Within r2SCAN+rVV10, a tetragonal BaTiO₃(001) film (space group P4mm) between two short-circuited RuO₂-terminated SrRuO₃(001) electrodes (17 cation planes thick, ending in BaO, cubic perovskite SrRuO3 strained to fit the film, abrupt single-domain model, with Sr in place of all the outermost cations at its top interface, polarized away from the top interface, at the interface that the polarization points toward) (remark: not checked against measurements) is found to have an areal density of contacts from the film's Ba to the electrode's Ru of 25.4 per nm², a shortest length of contacts from the film's Ba to the electrode's Ru of 3.42 Å, a mean length of contacts from the film's Ba to the electrode's Ru of 3.42 Å, an areal density of contacts from the film's Ba to the electrode's Sr of 6.4 per nm², a shortest length of contacts from the film's Ba to the electrode's Sr of 3.93 Å and a mean length of contacts from the film's Ba to the electrode's Sr of 3.93 Å.